Computed values

## reaction Rh(EtCp)(chd)(g) + 13/2 N2H4(g) → Rh(s) + 13 HCN(g) + 15 H2(g), chd: 1,3-cyclohexadiene
rev-vdW-DF2 results
remark: this method missed its lab check, putting depositions too far uphill
reaction energy (electronic): 15.70 eV
Gibbs reaction energy at 200 °C, all gases at 1 bar each: -2.30 eV
Gibbs reaction energy at 300 °C, all gases at 1 bar each: -5.18 eV
Gibbs reaction energy at 400 °C, all gases at 1 bar each: -8.12 eV

## NbSi2(s) formation via NbF5(g) + 13/4 SiH4(g) → NbSi2(s) + 5/4 SiF4(g) + 13/2 H2(g)
r2SCAN+rVV10//rev-vdW-DF2 results
remark: this method missed its lab check, putting depositions too far uphill
reaction energy (electronic): -3.97 eV
Gibbs reaction energy at 200 °C, all gases at 1 bar each: -5.62 eV
Gibbs reaction energy at 300 °C, all gases at 1 bar each: -5.93 eV
Gibbs reaction energy at 400 °C, all gases at 1 bar each: -6.25 eV

## deposition of solid Ru from Ru(PF3)5 vapor with release of 5 PF3(g)
RPBE//rev-vdW-DF2 results
remark: this method missed its lab check, putting depositions too far uphill
reaction energy (electronic): 1.59 eV
Gibbs reaction energy at 200 °C, all gases at 1 bar each: -1.87 eV
Gibbs reaction energy at 300 °C, all gases at 1 bar each: -2.52 eV
Gibbs reaction energy at 400 °C, all gases at 1 bar each: -3.15 eV

## reaction 3/2 [RhCl(PF3)2]2(g) + 11/4 Si2H6(g) → Rh3Si4(s) + 6 PF3(g) + 3/2 SiCl2(g) + 33/4 H2(g)
RPBE//rev-vdW-DF2 results
remark: this method missed its lab check, putting depositions too far uphill
reaction energy (electronic): -2.55 eV
Gibbs reaction energy at 200 °C, all gases at 1 bar each: -10.53 eV
Gibbs reaction energy at 300 °C, all gases at 1 bar each: -12.02 eV
Gibbs reaction energy at 400 °C, all gases at 1 bar each: -13.50 eV

## reaction Ta(N(CH3)2)5(g) + 2 SiHCl3(g) → TaSi2(s) + 5 HCN(g) + 1/2 H2(g) + 5 CH4(g) + 6 HCl(g)
r2SCAN+rVV10//rev-vdW-DF2 results
remark: this method missed its lab check, putting depositions too far uphill
reaction energy (electronic): 11.55 eV
Gibbs reaction energy at 200 °C, all gases at 1 bar each: 0.88 eV
Gibbs reaction energy at 300 °C, all gases at 1 bar each: -1.07 eV
Gibbs reaction energy at 400 °C, all gases at 1 bar each: -3.01 eV

## deposition of MoSi2(s) from MoCl4(g) and 2 Si2H6(g), releasing 2 SiCl2(g) and 6 H2(g)
rev-vdW-DF2 results
remark: this method missed its lab check, putting depositions too far uphill
reaction energy (electronic): -1.96 eV
Gibbs reaction energy at 200 °C, all gases at 1 bar each: -4.80 eV
Gibbs reaction energy at 300 °C, all gases at 1 bar each: -5.32 eV
Gibbs reaction energy at 400 °C, all gases at 1 bar each: -5.85 eV

## the reaction TaF5(g) + 5 [Al(CH3)2Cl]2(g) → Ta(s) + 5 Al(CH3)2F(g) + 5 Al(CH3)Cl2(g) + 5 CH3(g)
r2SCAN+rVV10//rev-vdW-DF2 results
remark: this method missed its lab check, putting depositions too far uphill
reaction energy (electronic): 14.59 eV
Gibbs reaction energy at 200 °C, all gases at 1 bar each: 6.61 eV
Gibbs reaction energy at 300 °C, all gases at 1 bar each: 5.12 eV
Gibbs reaction energy at 400 °C, all gases at 1 bar each: 3.64 eV

## reaction 27/2 NiSi2(s) + Ni(dmap)2(g) → 1/2 Si3N4(s) + 29/2 NiSi(s) + SiO2(s) + 10 SiC(s) + 12 H2(g), dmap: 1-dimethylamino-2-propoxide
RPBE//rev-vdW-DF2 results
remark: this method missed its lab check, putting depositions too far uphill
reaction energy (electronic): -8.52 eV
Gibbs reaction energy at 200 °C, all gases at 1 bar each: -16.64 eV
Gibbs reaction energy at 300 °C, all gases at 1 bar each: -17.78 eV
Gibbs reaction energy at 400 °C, all gases at 1 bar each: -18.94 eV

## reaction IrF6(g) + 3/2 N2H4(g) → Ir(s) + 3/2 N2(g) + 6 HF(g), per Ir atom deposited
optB88-vdW//rev-vdW-DF2 results
remark: this method missed its lab check, putting depositions too far uphill
reaction energy (electronic): -6.10 eV
Gibbs reaction energy at 200 °C, all gases at 1 bar each: -9.81 eV
Gibbs reaction energy at 300 °C, all gases at 1 bar each: -10.50 eV
Gibbs reaction energy at 400 °C, all gases at 1 bar each: -11.21 eV

## the reaction WO2Cl2(g) + 5 SiH3N(CH3)2(g) → WSi2(s) + 5 CH3NCH2(g) + SiCl2(g) + 2 SiO(g) + 10 H2(g)
RPBE//rev-vdW-DF2 results
remark: this method missed its lab check, putting depositions too far uphill
reaction energy (electronic): 8.64 eV
Gibbs reaction energy at 200 °C, all gases at 1 bar each: 0.14 eV
Gibbs reaction energy at 300 °C, all gases at 1 bar each: -1.37 eV
Gibbs reaction energy at 400 °C, all gases at 1 bar each: -2.88 eV

## the reaction MoCl4(g) + 2 CH3OH(g) → Mo(s) + 2 HCHO(g) + 4 HCl(g)
rev-vdW-DF2 results
remark: this method missed its lab check, putting depositions too far uphill
reaction energy (electronic): 2.79 eV
Gibbs reaction energy at 200 °C, all gases at 1 bar each: 0.51 eV
Gibbs reaction energy at 300 °C, all gases at 1 bar each: 0.14 eV
Gibbs reaction energy at 400 °C, all gases at 1 bar each: -0.23 eV

## the reaction TiBr4(g) + 2 SiCl4(g) + 6 H2(g) → TiSi2(s) + 4 HBr(g) + 8 HCl(g)
optB88-vdW//rev-vdW-DF2 results
remark: this method missed its lab check, putting depositions too far uphill
reaction energy (electronic): 9.98 eV
Gibbs reaction energy at 200 °C, all gases at 1 bar each: 7.65 eV
Gibbs reaction energy at 300 °C, all gases at 1 bar each: 7.17 eV
Gibbs reaction energy at 400 °C, all gases at 1 bar each: 6.70 eV